Computed values

Task: estimate the rev-vdW-DF2 result for an atomically thin sheet of germanium diiodide (P-3m1) (1-layer-thick film).
Answer: ionization potential 6.08 eV